{"compound": "TiBe", "space_group": "Pm-3m", "system": "(221) surface", "method": "r²SCAN", "WF [eV]": 4.03}
{"compound": "V9InSn2", "space_group": "Cmcm", "system": "(010) surface", "method": "GGA-PBEsol", "WF [eV]": 4.78}
{"compound": "NiAs-type NiTe", "space_group": "P63/mmc", "system": "(10-11) surface", "method": "r²SCAN", "WF [eV]": 4.71}
{"compound": "ZrMoN2(103) slab", "space_group": "Pnma", "method": "r²SCAN", "WF [eV]": 3.80}
{"compound": "MoCo(10-2) slab", "space_group": "P2_1/m", "method": "GGA-PBEsol", "WF [eV]": 4.31}
{"compound": "Cs6Ti7Te14(10-11) slab", "space_group": "R-3", "method": "r²SCAN", "WF [eV]": 3.00}
{"compound": "MnCoAl(110) slab", "space_group": "P4mm", "method": "r²SCAN", "WF [eV]": 4.67}
{"compound": "IrTeO6", "space_group": "R-3", "system": "(01-12) surface", "method": "r²SCAN", "WF [eV]": 7.21}
{"compound": "Cr2GeN(011) slab", "space_group": "Cmcm", "method": "r²SCAN", "WF [eV]": 4.09}
{"compound": "ScFe4Si2", "space_group": "Pnnm", "system": "(010) surface", "method": "r²SCAN", "WF [eV]": 3.76}
{"compound": "La3CoC3(102) slab", "space_group": "P4/mmm", "system": "spin polarisation off", "method": "GGA-PBEsol", "WF [eV]": 2.85}
{"compound": "MnFe2(100) slab", "space_group": "Cmcm", "method": "r²SCAN", "WF [eV]": 3.85}
{"compound": "CdFeO3(100) slab", "space_group": "Pnma", "method": "r²SCAN", "WF [eV]": 6.17}
{"compound": "LuFe4P2", "space_group": "P42/mnm", "system": "(201) surface", "method": "r²SCAN", "WF [eV]": 4.05}
{"compound": "MnGe(11-24) slab", "space_group": "P6_3/mmc", "method": "r²SCAN", "WF [eV]": 4.42}
{"compound": "beta-Nb2C(11-22) slab", "method": "r²SCAN", "WF [eV]": 3.68}
{"compound": "Co9B", "space_group": "Cmcm", "system": "(001) surface", "method": "r²SCAN", "WF [eV]": 4.16}
{"compound": "PtHg(510) slab", "space_group": "C2/m", "method": "r²SCAN", "WF [eV]": 4.86}
{"compound": "Cr2Ru3Al(10-13) slab", "space_group": "P-3m1", "method": "r²SCAN", "WF [eV]": 4.56}
{"compound": "Fe9Ni2Ir5(221) slab", "space_group": "P4/mmm", "method": "r²SCAN", "WF [eV]": 4.92}
{"compound": "Nb6WBi", "space_group": "F4132", "system": "(111) surface", "method": "r²SCAN", "WF [eV]": 3.75}
{"compound": "TaMnAl(110) slab", "space_group": "Cmcm", "method": "r²SCAN", "WF [eV]": 4.55}
{"compound": "Ti3W4C5(01-18) slab", "space_group": "R-3m", "method": "r²SCAN", "WF [eV]": 3.92}
{"compound": "NiTi6N7", "space_group": "C2/m", "system": "(010) surface", "method": "r²SCAN", "WF [eV]": 3.21}
{"compound": "HfTi5Cr6Ge6", "space_group": "Amm2", "system": "(110) surface", "method": "r²SCAN", "WF [eV]": 3.64}
{"compound": "CsCl-type TiCo(221) slab", "method": "r²SCAN", "WF [eV]": 3.59}
{"compound": "TiTa2Co9(113) slab", "space_group": "P4/mmm", "method": "r²SCAN", "WF [eV]": 4.99}
{"compound": "FeSi(100) slab", "space_group": "P2_1/c", "method": "r²SCAN", "WF [eV]": 4.45}
{"compound": "MoMn2B4(130) slab", "space_group": "Immm", "method": "r²SCAN", "WF [eV]": 3.97}
{"compound": "MoMn4C2(311) slab", "space_group": "C2/c", "method": "r²SCAN", "WF [eV]": 4.19}
{"compound": "Ag3CuTeS(001) slab", "space_group": "P2_1/m", "method": "r2SCAN+rVV10", "WF [eV]": 5.01}
{"compound": "Th4AuAs3(01-18) slab", "space_group": "R-3m", "method": "r2SCAN+rVV10", "WF [eV]": 3.25}